Simulation summary

compound  space group  case  method  remark  result
Ruddlesden–Popper bilayer strontium ruthenate  I4/mmm, No. 139  +1.8% shear, axes [110] and [001]  DFT-r2SCAN  -  D(E) averaged from about 0.4 eV below to about 0.4 eV above EF 0.258 states/eV per atom; DOS spin polarization near EF -82.54 %; max. atomic spin moment ms 1.252 μ_B; energy difference ΔE with respect to the unstrained lattice 0.890 meV/atom; shear stress 1.206 GPa
MnAu7  Fm-3m, No. 225  same cell size and shape as MnRh7  DFT-PBEsol  -  D(E) averaged from about 0.4 eV below to about 0.4 eV above EF 0.493 states/eV per atom; max. atomic spin moment ms 3.686 μ_B
TaMoCN  P3m1, No. 156  (0001) biaxial strain, ε = -0.5%  DFT-PBEsol  -  D(E) averaged from about 0.4 eV below to about 0.4 eV above EF 0.380 states/eV per atom; energy difference ΔE with respect to the unstrained lattice 1.266 meV/atom; average in-plane stress (tensile positive) -3.737 GPa
HfV2C2  C2/m, No. 12  C2/m ordered phase  DFT-r2SCAN  -  D(E) averaged from about 0.4 eV below to about 0.4 eV above EF 0.524 states/eV per atom; total-energy difference E − E(ordered Immm) 155.2 meV/atom
Ni12AlAgCu2  P-1  +3% biaxial strain in the (010) plane, other dimensions held  DFT-PBEsol  -  D(E) averaged from about 0.4 eV below to about 0.4 eV above EF 1.363 states/eV per atom; DOS spin polarization near EF -45.59 %; max. atomic spin moment ms 0.516 μ_B; energy difference ΔE with respect to the unstrained lattice 26.13 meV/atom; average in-plane stress (tensile positive) 11.68 GPa
Ag5Te2Se  C2/c  +2.4% biaxial strain in the (001) plane  DFT-r2SCAN  doubtful: the average over energy may be far from the value at the Fermi level itself, and can even change the other way  D(E) averaged from about 0.4 eV below to about 0.4 eV above EF 0.409 states/eV per atom
Sn5Pb4Si3  P3m1, No. 156  -  WC  -  D(E) averaged from about 0.4 eV below to about 0.4 eV above EF 0.242 states/eV per atom
violet tungsten oxide (W18O49)  P2/m, No. 10  (001) biaxial strain, ε = -0.75%  DFT-PBEsol  -  D(E) averaged from about 0.4 eV below to about 0.4 eV above EF 0.186 states/eV per atom; energy difference ΔE with respect to the unstrained lattice 2.342 meV/atom; average in-plane stress (tensile positive) -3.845 GPa
TiCo2Ge  Fm-3m, No. 225  -  SOGGA  -  D(E) averaged from about 0.4 eV below to about 0.4 eV above EF 0.538 states/eV per atom; DOS spin polarization near EF -2.54 %; max. atomic spin moment ms 1.009 μ_B
Zr5CrN6  C2/m, No. 12  -  DFT-HSE06  not the ground state  D(E) averaged from about 0.4 eV below to about 0.4 eV above EF 0.218 states/eV per atom; DOS spin polarization near EF -5.70 %; max. atomic spin moment ms 2.568 μ_B
La2Pt8NiPd  P6_3/mmc, No. 194  -  DFT-PBEsol  -  D(E) averaged from about 0.4 eV below to about 0.4 eV above EF 0.733 states/eV per atom; polycrystalline shear modulus in the Voigt-Reuss-Hill approximation 79.20 GPa; Hill-averaged Young's modulus 209.3 GPa; highest Gamma-point phonon wavenumber of the calculated cell 273.2 cm-1; total-energy difference E − E(ordered P-6m2) -0.176 meV/atom; ν_VRH 0.322
ScCrO4  Cmcm, No. 63  -  DFT-PBEsol  -  D(E) averaged from about 0.4 eV below to about 0.4 eV above EF 0.394 states/eV per atom; DOS spin polarization near EF 95.72 %; relative total energy (I41/amd phase taken as zero) 23.93 meV/atom
Si9C7  R3m, No. 160  pressurized to 0.5 GPa  BEEF-vdW  doubtful  D(E) averaged from about 0.4 eV below to about 0.4 eV above EF 0.232 states/eV per atom
TaTiW2  Fm-3m, No. 225  -  M11-L  -  D(E) averaged from about 0.4 eV below to about 0.4 eV above EF 1.182 states/eV per atom
Co2AgCu  Cm  -  DFT-r2SCAN  -  D(E) averaged from about 0.4 eV below to about 0.4 eV above EF 0.598 states/eV per atom; DOS spin polarization near EF -52.49 %; max. atomic spin moment ms 1.947 μ_B; total-energy difference E − E(ordered P4mm) 7.357 meV/atom
Cd4MnPd5  P4/mmm, No. 123  AFM, alternating (100) planes  DFT-PBEsol  -  D(E) averaged from about 0.4 eV below to about 0.4 eV above EF 0.325 states/eV per atom; max. atomic spin moment ms 3.881 μ_B